{"compound": "Ga5N2As2Sb", "space_group": "R3m", "system": "+1% biaxial strain in the (0001) plane", "method": "PBEsol", "energy relative to the unstrained cell [meV/atom]": 1.730, "mean in-plane stress, positive in tension [GPa]": 1.487}
{"compound": "Rb2CsAt3", "space_group": "P-3m1", "system": "+1% biaxial strain in the (0001) plane", "method": "rSCAN", "energy relative to the unstrained cell [meV/atom]": 0.353, "mean in-plane stress, positive in tension [GPa]": 0.103}
{"compound": "ordered In0.25Ga0.75P0.5Sb0.5", "space_group": "Pm", "system": "-3% uniaxial strain along [100]", "method": "HSEsol", "energy relative to the unstrained cell [meV/atom]": 9.631, "uniaxial stress, positive in tension [GPa]": -4.121}
{"compound": "Pb6SSe5", "space_group": "C2/m", "system": "-1% biaxial strain in the (100) plane", "method": "GFN1-xTB (tight binding)", "energy relative to the unstrained cell [meV/atom]": 1.028, "mean in-plane stress, positive in tension [GPa]": -0.725}
{"compound": "SnGaKS4", "space_group": "I-4", "system": "+1.5% biaxial strain in the (001) plane", "method": "TM", "energy relative to the unstrained cell [meV/atom]": 1.531, "mean in-plane stress, positive in tension [GPa]": 0.683}
{"compound": "SnPbIn2Rb2", "space_group": "P4mm", "system": "+5.4% shear strain between [001] and [110]", "method": "MACE-MPA-0 (machine-learned potential)", "energy relative to the unstrained cell [meV/atom]": 2.121, "shear stress [GPa]": 0.341}
{"compound": "Co3FeCa2Si2P2", "space_group": "C2", "system": "-2.4% biaxial strain in the (001) plane", "method": "PET-MAD-S 1.6 (machine-learned potential)", "energy relative to the unstrained cell [meV/atom]": 14.56, "mean in-plane stress, positive in tension [GPa]": -7.189}
{"compound": "sodium yttrium oxide", "space_group": "P63/mmc", "system": "+1% uniaxial strain along [11-20]", "method": "PBEsol", "energy relative to the unstrained cell [meV/atom]": 0.869, "uniaxial stress, positive in tension [GPa]": 1.999}